Calculated properties

Crystal & Space group & Functional & Result & measured \\
\hline
LuNiIrB2 & I-4m2 & DFT-r2SCAN & calculated density 12.58 g/cc; E_coh 6.38 eV per atom; density of states at the Fermi energy 0.32 per eV per atom & - \\
CaBr2 & P-3m1 & r2SCAN+rVV10 & calculated density 3.44 g/cc; E_coh 4.02 eV per atom & CaBr2 (Pnnm): density 3.35 g/cm³ (298 K), cohesive energy 257.3 kcal/mol \\
KIn(OH)4 & I-4 & DFT-r2SCAN & calculated density 2.50 g/cc; energy relative to competing phases 118 meV/atom; E_coh 3.69 eV per atom & - \\
Ca3Ge3H2 & Cmcm & r2SCAN+rVV10 & calculated density 3.73 g/cc; energy relative to competing phases 32 meV/atom; E_coh 3.57 eV per atom; density of states at the Fermi energy 0.19 per eV per atom & - \\
Nb2SeSCl2 & P3m1 & r2SCAN+D4 & calculated density 4.97 g/cc; energy relative to competing phases 59 meV/atom & - \\
CsGaI4 & P4/n & r2SCAN+rVV10 & calculated density 4.62 g/cc; energy relative to competing phases 15 meV/atom; E_coh 2.63 eV per atom & - \\
BaCeCl3F3 & P-6 & DFT-r2SCAN & calculated density 4.38 g/cc; energy relative to competing phases 107 meV/atom; E_coh 4.79 eV per atom & - \\
YAgPb2 & P4/mmm & DFT-r2SCAN & calculated density 10.02 g/cc; energy relative to competing phases 40 meV/atom; E_coh 3.51 eV per atom; density of states at the Fermi energy 0.40 per eV per atom & - \\
BaPd2Al5 & Immm & DFT-PBEsol & calculated density 5.19 g/cc; density of states at the Fermi energy 0.32 per eV per atom & - \\
TaRe & Pm-3m & DFT-r2SCAN & calculated density 18.84 g/cc; E_coh 8.26 eV per atom; density of states at the Fermi energy 0.207 per eV per atom & - \\
ZrPt & Pm-3m & DFT-r2SCAN & calculated density 12.74 g/cc; energy relative to competing phases 231 meV/atom; E_coh 6.66 eV per atom; density of states at the Fermi energy 0.94 per eV per atom & - \\
Na4B2O5 & C2/c & DFT-r2SCAN & calculated density 2.61 g/cc; energy relative to competing phases -14 meV/atom; E_coh 5.07 eV per atom & - \\
Ca4Cd2In2Te & I4/mmm & DFT-PBE & calculated density 4.77 g/cc; energy relative to competing phases 115 meV/atom; E_coh 2.38 eV per atom; density of states at the Fermi energy 0.32 per eV per atom & - \\
AgAl4 & P63/mmc & r2SCAN+rVV10 & calculated density 4.46 g/cc; energy relative to competing phases 9 meV/atom; E_coh 3.64 eV per atom; density of states at the Fermi energy 0.31 per eV per atom & - \\
CsInSiS4 & P4/nbm & r2SCAN+rVV10 & calculated density 3.15 g/cc; E_coh 3.94 eV per atom & - \\
CdInCl3 & R3m & r2SCAN+rVV10 & calculated density 3.99 g/cc; energy relative to competing phases 51 meV/atom; E_coh 2.80 eV per atom & - \\
MgMnO3 ilmenite & - & r2SCAN+U & calculated density 4.37 g/cc; energy relative to competing phases -5 meV/atom & - \\
TlScO2 & Pmmn & DFT-r2SCAN & calculated density 7.32 g/cc; energy relative to competing phases 72 meV/atom; E_coh 5.54 eV per atom & - \\
Y2Ru2Te & R-3m & DFT-r2SCAN & calculated density 6.90 g/cc; energy relative to competing phases 49 meV/atom; E_coh 5.40 eV per atom; density of states at the Fermi energy 0.65 per eV per atom & - \\
Ba2HgAs2 & Pmmn & DFT-r2SCAN & calculated density 6.32 g/cc; energy relative to competing phases -30 meV/atom; E_coh 3.14 eV per atom & - \\
Li4Ni3FeO8 & P-1 & r2SCANh & calculated density 4.76 g/cc & - \\
Cs2K8U5O20 & C2/m & DFT-r2SCAN & calculated density 5.41 g/cc; energy relative to competing phases 8 meV/atom; E_coh 5.48 eV per atom & - \\
PSCl & Ama2 & r2SCAN+D4 & calculated density 1.98 g/cc; energy relative to competing phases 42 meV/atom & - \\
HfSn2S6 & P-31m & r2SCAN+rVV10 & calculated density 4.84 g/cc; energy relative to competing phases 68 meV/atom; E_coh 4.45 eV per atom & - \\
KIn(SO4)2 & R-3 & DFT-r2SCAN & calculated density 3.51 g/cc; energy relative to competing phases -35 meV/atom; E_coh 4.42 eV per atom & - \\
MgSnF4 & C2/c & r2SCAN+rVV10 & calculated density 4.77 g/cc; energy relative to competing phases 23 meV/atom; E_coh 4.60 eV per atom & - \\
Y3Ni3C2 & P-4m2 & DFT-r2SCAN & calculated density 5.92 g/cc; energy relative to competing phases 53 meV/atom; E_coh 5.59 eV per atom; density of states at the Fermi energy 0.30 per eV per atom & - \\
K3Au3P2 & R-3m & DFT-r2SCAN & calculated density 5.95 g/cc; energy relative to competing phases -42 meV/atom; E_coh 3.03 eV per atom & - \\
Ca3Ag4Pb2 & P-6m2 & DFT-r2SCAN & calculated density 7.16 g/cc; E_coh 2.98 eV per atom; density of states at the Fermi energy 0.253 per eV per atom & - \\
CuAuS & Fd-3m & DFT-r2SCAN & calculated density 7.17 g/cc; energy relative to competing phases 122 meV/atom; E_coh 3.49 eV per atom & - \\
Pd5AlI2 & I4/mmm & r2SCAN+rVV10 & calculated density 8.33 g/cc; E_coh 4.04 eV per atom; density of states at the Fermi energy 0.329 per eV per atom & density 8.405 g/cm³ (single crystal, X-ray density, X-ray diffraction) \\
ScPdZn & Cmcm & DFT-r2SCAN & calculated density 7.03 g/cc; energy relative to competing phases -42 meV/atom; E_coh 3.94 eV per atom; density of states at the Fermi energy 0.53 per eV per atom & - \\